{"formula": "Ti₃MoSi₂C₆", "sg": "#5", "case": "+2% isotropic strain within the (001) plane", "xc": "LDA", "electronic density of states near the Fermi level (within about 0.4 eV) [states/eV per atom]": 0.481}
{"formula": "BaHg", "sg": "#221", "xc": "MACE-MPA-0 (machine-learned potential)", "average volume per atom [Å3/atom]": 37}
{"formula": "ZnSnSe2", "sg": "Pm", "xc": "PBE", "heat of formation [eV atom⁻¹]": -0.5}
{"formula": "RhPtO₄", "sg": "#65", "case": "-1.5% axial strain in the [010] direction", "xc": "PBEsol", "remark": "doubtful: the average over energy may be far from the value at the Fermi level itself, and can even change the other way", "electronic density of states near the Fermi level (within about 0.2 eV) [states/eV per atom]": 0.654}
{"formula": "MnCr₂Te₄", "sg": "#12", "xc": "PBEsol", "mass per unit volume [g cm⁻³]": 7.043, "mean NN distance [Å]": 2.698, "unit cell dimension a [Å]": 13.48, "b-axis length [Å]": 3.956, "lattice constant c [Å]": 6.870, "conventional unit-cell parameter β [°]": 120.5}
{"formula": "K₂CuSb", "sg": "#63", "case": "(001)-plane biaxial strain: +2%, cell clamped out of plane", "xc": "PBE", "hole effective mass (harmonic mean over directions) [m_0]": 1.278, "E(ε) − E(0) [meV per atom]": 3.039, "avg. in-plane stress (+ = tension) [GPa]": 0.750}
{"formula": "TaRe", "sg": "#65", "case": "+1% [010] uniaxial strain, lateral dimensions fixed", "xc": "r²SCAN", "electronic density of states near the Fermi level (within about 0.2 eV) [states/eV per atom]": 0.460, "avg. Fermi velocity v_F [10⁵ m/s]": 7.326}
{"formula": "BeCdSeS", "sg": "#25", "xc": "SevenNet-l3i5 (machine-learned potential)", "average volume per atom [Å3/atom]": 21}
{"formula": "willemite-II Si₃N₄", "xc": "r²SCAN", "remark": "doubtful: it includes the strain energy of another functional's geometry", "energy relative to the P31c phase [meV per atom]": 96.31}
{"formula": "Ga₅AlN₆", "sg": "#146", "case": "-2.4% isotropic strain within the (0001) plane", "xc": "r²SCAN", "unit cell dimension a [Å]": 5.365, "lattice constant c [Å]": 15.66, "mass per unit volume [g cm⁻³]": 5.864, "mean NN distance [Å]": 1.897, "shortest center-to-vertex distance in the Al coordination polyhedron [Å]": 1.862, "longest Al bond length in the first coordination shell [Å]": 1.892}
{"formula": "anti-La2O3-type Mg₃Sb₂", "case": "-1% isotropic strain within the (112̄0) plane", "xc": "PET-OMat-S (machine-learned potential)", "remark": "without LO-TO splitting", "ω_max(Γ) [cm-1]": 240}
{"formula": "rocksalt BaSe", "sg": "#225", "lab value": "smallest direct gap 3.66 eV (NaCl type, single crystal, 2 K, direct gap at X point)", "xc": "HSE06@PBE", "calculated E_g (direct) [eV]": 3.064}
{"formula": "CoCuTe₃", "sg": "#12", "case": "+1% isotropic strain within the (001) plane", "xc": "rev-vdW-DF2", "electronic density of states near the Fermi level (within about 0.2 eV) [states/eV per atom]": 0.820, "spin polarization near E_F [%]": -23.09, "maximum local spin moment [μ_B]": 0.659, "E(ε) − E(0) [meV per atom]": 1.583, "avg. in-plane stress (+ = tension) [GPa]": 1.093}
{"formula": "SnZnO2", "sg": "P4mm", "xc": "rVV10", "heat of formation [eV atom⁻¹]": -1.3}
{"formula": "Ti₃Pt₃Ge₂Si", "sg": "#156", "case": "-0.5% isotropic strain within the (0001) plane", "xc": "PBE", "average volume per atom [Å3/atom]": 18}
{"formula": "AgCuPdSn", "sg": "#160", "xc": "r2SCAN+rVV10", "average volume per atom [Å3/atom]": 16}